Calculated properties

Calculations on zinc replacing gallium (Zn_Ga) in SrIrGaO6 (P312, no. 149) (1 of 6 replaced) with r²SCAN yield a ΔE_sub of 2.45 eV.
Calculations on bismuth replacing antimony (Bi_Sb) in neptunium monoantimonide (Fm-3m, no. 225) (1 of 16 replaced) with DFT-LDA (remark: doubtful: it includes the strain energy of another functional's geometry) yield a ΔE_sub of 0.62 eV.
Calculations on gold replacing copper (Au_Cu) in MgCu2SbS4 (I-42m, no. 121) (1 of 8 replaced) with GGA-PBEsol yield a ΔE_sub of 0.69 eV.
Calculations on arsenic replacing carbon (As_C) in CsAgC2 (P4_2/mmc, no. 131) (1 of 16 replaced) with GGA-PBEsol yield a ΔE_sub of 1.52 eV.
Calculations on lead replacing copper (Pb_Cu) in CaCu2O3 (Pmmn, no. 59) (1 of 16 replaced) with SevenNet-l3i5 (machine-learned potential) yield a ΔE_sub of -0.02 eV.
With DFT-LDA, we obtain for vanadium replacing aluminum (next to 6 Al and 6 Co) in Co2Al5 (P6_3/mmc, no. 194) (1 of 20 replaced) (remark: doubtful: it includes the strain energy of another functional's geometry) a ΔE_sub of 0.70 eV.
Calculations on tin replacing tantalum (Sn_Ta) in trirutile-type magnesium ditantalate (1 of 8 replaced) with r²SCAN yield a ΔE_sub of 6.82 eV.
Calculations on germanium replacing aluminum (Ge_Al) (site 3 of 4) in GaAl4P2As3 (Cm, no. 8) (1 of 12 replaced) with r²SCAN+D3(BJ)-ATM yield a ΔE_sub of 2.25 eV.